Simulation summary

At the PET-MAD-S 1.6 (machine-learned potential) level, PbCdS2 (R-3m, #166) (lattice parameters set to PbZnS2 values) shows an incompressibility of 100 GPa.
At the PET-OMat-S (machine-learned potential) level, Sn4PbSi3 (Pmm2) shows an incompressibility of 44 GPa.
According to r²SCAN, AlGa2P3 (P3m1, #156) has an incompressibility of 89 GPa.
According to PBEsol, InAlAsSb (Pmm2, #25) (lattice parameters set to InAlPSb values) has an incompressibility of 70 GPa.